Calculated properties

r2SCAN run on wolfram (W) (Im-3m), W-site As at the energy barrier top for 1/2[11-1] shear on (112) finished: Bader charge of As at the site nearest the fault plane = -0.79 e, distance between arsenic and its closest atom, for As on the site nearest the fault plane = 2.647 Å, Bader charge of As far from the fault = -0.72 e, distance between As and its closest neighboring atom, far from the fault = 2.757 Å, defect relaxation volume away from the fault, in the bulk-like region = -1.3 Å^3
PBEsol on r2SCAN+rVV10 geometries run on free-standing (101) slab of polar orthorhombic (Pca21) Hf0.5Zr0.5O2 with 8 cation layers, polar c axis, alternating Hf and Zr planes, 1×2 supercell, 1 OH⁻ adsorbed on the positive surface and 1 H⁺ on the negative surface per 74 Å² cell (remark: not checked against measurements; sensitive to the arrangement of H) finished: vacuum level step across the film (positive-polarization side minus negative-polarization side) = -0.62 eV
PBEsol run on zinc-blende aluminium antimonide, substitutional oxygen impurity at the antimony site, net charge -1, off-centre O in the optimised geometry finished: smallest eigenvalue of the on-site force-constant matrix of O = 3.3 eV/Å², on-site IFC of O (intermediate axis) = 8.1 eV/Å², maximum principal value of the onsite force-constant tensor Φ_ii of the oxygen atom = 14.1 eV/Å²
r2SCAN+rVV10 run on freestanding corundum-type Al2O3 (α phase, R-3c) nanosheet with (01-12) faces and a thickness of 7 cation layers, 4.8 x 4.8 x 13.0 Å reference cell for hkl, uncovered surfaces (remark: not checked against measurements) finished: effective coordination number (ECoN) of cation layer 7 from the higher-vacuum-level surface = 4.8
PBEsol on HSE06 geometries run on rutile TiO2 (P42/mnm), Cu on Ti's site, charge -1, spin 1, about D2h symmetry, nucleus: Cu with 6 O at 1.99 Å, part of the defect and with the most spin finished: integrated spin magnetization in the atom's Voronoi volume = 0.895 electrons
LDA run on Pca2₁ HfO2 with 12.5% Al on cation sites, compensated by vacancies on 3.12% of O sites, (001) film, biaxial strain ε = -2%, one quasi-random cation arrangement in a Hf28Al4O62 cell (remark: not checked against measurements; a more distorted form of the stress-free polar phase is lower) finished: a lattice parameter = 5.079 Å, b = 4.838 Å, lattice constant c = 5.037 Å
HSE06 run on low-density amorphous InGaZnO4 (5.53 g/cm³) with one O atom replaced by N, O site, original bond lengths 1.88 Å (Ga) and 1.96, 2.03, 2.12 Å (Zn) (remark: a learned potential made the glass; not checked against measurements, and a related check on crystals missed; the RPA puts such levels lower in energy; one site in one model; includes a lasting rearrangement of the glass) finished: (+1/-1) charge transition level below the CBM = 0.72 eV
HSE06 run on Cl_O in amorphous In-Zn oxide (In:Zn = 2:1), O site whose first shell was In (2.11, 2.14, 2.16 Å) and Zn (2.39 Å), electron chemical potential at the CBM, atomic chemical potentials set by ½Cl2 and ½O2 (remark: a learned potential made the glass; not checked against measurements; one site in one model; includes a lasting rearrangement of the glass) finished: formation energy of the defect in the -1 charge state = 2.61 eV
r2SCAN with HSE06 band edges run on rhombohedral yttrium oxide fluoride, titanium interstitial, optimal growth conditions for doping, Ti at 0 eV on a chemical-potential scale where the pure element is 0 (remark: a lower state may be missing; an unsure finite-size correction; not checked against measurements) finished: defect formation energy at the valence band maximum (q = +4) = -9.98 eV, defect formation energy at the valence band maximum (q = +3) = -7.83 eV
PBEsol run on rutile-structured TiO2 with 1 nitrogen substituted for oxygen and 1 interstitially incorporated hydrogen per 8 formula units, stress-free monoclinic cell (Cm), most stable ordering examined, axes of the rutile prototype with a ≤ b, constant-strain values for one domain at 0 K (remark: the same calculation in r2SCAN+rVV10 missed its lab check; a very soft mode makes the permittivity uncertain along one axis; the cell is polar, so this may be a frozen ferroelectric's response; its symmetry isn't settled; undoped rutile TiO2 comes out much too soft) finished: minimum principal static relative permittivity = 101, intermediate principal static relative permittivity = 165, lower bound on the highest principal static permittivity = 350
ωB97M-V//PBE0-D3(BJ) run on gaseous TiI3 finished: ground-state spin multiplicity = 2
HSE06 (partly with r2SCAN force constants) + T-matrix and Boltzmann transport run on wurtzite ZnO (P63mc), Si on Zn's site, charge +2, no free-carrier scattering, averaged over directions (remark: the same calculation in r2SCAN missed its lab check on dopants that give free carriers; the defect's scattering is probably a little low) finished: defect concentration for a 10% reduction in lattice thermal conductivity at 300 K = 2.1e+19 cm^-3, defect concentration for a 50% reduction in lattice thermal conductivity at 300 K = 3.2e+20 cm^-3
CCSD(T)//ωB97X-D3(BJ) run on the gas-phase dissociative ionization e⁻ + O2CH → HCO + O⁺ + 2 e⁻, parent molecule: the neutral radical of the formato ligand (remark: not checked against measurements) finished: 0 K thermochemical threshold energy = 17.63 eV
r2SCAN-D4//ωB97X-D3(BJ) run on the gas-phase silylation Rh(C2H4)2(acac) + Si2H6 → Rh(C2H4)2(SiH3) + SiH3OC(CH3)(CHC(CH3)(O)), acac: acetylacetonate (remark: not checked against measurements; a far lower saddle may exist) finished: ΔH_TS (298 K, singlet, step 1 of 2, vs. separated reactants) = 48.3 kJ mol⁻¹
RPBE//rev-vdW-DF2 run on the reaction cyclo[CH2CH2CH2CH2CH2]* → cyclo[CH2CH2CH2CH2CH]* + H* on Al-terminated RuAl(100) (remark: the reactant is unbound in this method, so this means little) finished: activation energy from the adsorbed reactant = 1.55 eV
r2SCAN + Boltzmann transport with electron-phonon scattering run on metallic lithium (Li) (Im-3m) (remark: this method missed its lab check on Hall coefficients for a constant mean free path) finished: ordinary Hall coefficient R_0 in the weak-field limit at 295 K (negative for electron-like carriers) = -1.43 ×10⁻¹⁰ m³/C, phonon-limited Hall mobility μ_H at 295 K = 15 cm²/(V s)
transition-state theory on RPBE with r2SCAN+rVV10's prefactor run on a single Al adatom at an A step (with a square microfacet), with Ge in every second site of its edge, of Al(111) (remark: the same calculation in r2SCAN+rVV10 missed its lab check on barriers; the adatom is metastable, as it's lower once it enters or rearranges the surface; the added element's arrangement is assumed; the prefactor is assumed, and may be tenfold off) finished: interlayer mass-transport rate per path, exchange mechanism, downward, at 25 °C = 2.3e+10 s⁻¹, interlayer mass-transport rate per path, exchange mechanism, downward, at 100 °C = 6.2e+10 s⁻¹
rev-vdW-DF2 run on CCHCHCHCHC(ads) → CCHCHCCHC(ads) + H(ads) on the Ru(0001) surface finished: TS C···H distance (bond cleavage) = 1.56 Å, magnitude of the TS imaginary frequency with the slab atoms held fixed = 841 cm⁻¹, Bader charge on the adsorbate in the transition state (net) = -1.29 e, ΔZPE‡ (forward) = -0.18 eV
HSE06 run on tetragonal hafnium dioxide, titanium interstitial finished: minimum Ti–O interatomic distance in charge state +4 = 1.89 Å, minimum Ti–O interatomic distance in charge state +3 = 1.91 Å, minimum Ti–O interatomic distance in charge state +2 = 2.10 Å, minimum Ti–O interatomic distance in charge state +1 = 2.15 Å, minimum Ti–O interatomic distance in charge state 0 = 2.16 Å
CCSD(T)//ωB97X-D3(BJ) run on the gas-phase dissociative electron attachment e⁻ + BF(OH)2 → B(OH)2 + F⁻ (remark: not checked against measurements) finished: 0 K thermochemical threshold energy = 3.89 eV
HSE06 on r2SCAN geometries run on am-Ga2O3, O atom (neighbours Ga at 1.84 Å (which has 4 O), Ga at 1.88 Å (4 O), Ga at 2.04 Å (4 O); 2.99 Å from the defect) at an O vacancy holding one H (charge 0; as H on metal; the missing O was bonded to 3 Ga; nearest metals Ga at 1.8 Å, Ga at 1.9 Å, Ga at 2.1 Å, Ga at 3.1 Å and Ga at 3.3 Å) (remark: not checked against measurements; a learned potential made the glass; this form is never the stable one in HSE06) finished: isotropic ¹⁷O hyperfine constant a_iso = -139 MHz, smallest-magnitude principal component of the oxygen-17 hyperfine interaction = -124 MHz, intermediate-magnitude principal component of the oxygen-17 hyperfine interaction = -125 MHz, principal ¹⁷O hyperfine coupling constant of largest magnitude = -168 MHz
r2SCAN+rVV10 run on one Mg atom on free-standing graphene with a six-atom hole (one ring) whose 6 rim atoms are replaced by O, where it lands finished: Mg Bader charge = 0.09 e, Hirshfeld-partitioned spin magnetization on Mg = 0.00 μ_B, total spin magnetic moment = 0 μ_B, minimum Mg–O distance = 3.73 Å
PBEsol + Boltzmann transport with a constant mean free path run on L12 Mg3In (Pm-3m), r2SCAN structure (remark: the same calculation in r2SCAN missed its lab check; the mean Hall coefficient's sign depends on the scattering that is assumed) finished: ordinary Hall coefficient R_0 in the weak-field limit at 295 K (negative for electron-like carriers) = -0.037 ×10⁻¹⁰ m³/C
r2SCAN on r2SCAN+rVV10 geometries run on clean (0001) surface of hexagonal La2O3, O atom (in ClMoO2; bonded to Mo, and to La of the surface; one of 2 alike) of the adsorbed product of the step MoO2Cl2 → MoO2Cl* + Cl*, at a coverage of 0.83/nm² (remark: the product may have lower forms; a little less sure, as it converged slowly) finished: QTAIM charge of O in the presence of the core hole, including the hole's charge = -0.65 e, increase in the adsorbate's Bader electron population with the core hole (an overestimate of the charge transfer) = 0.36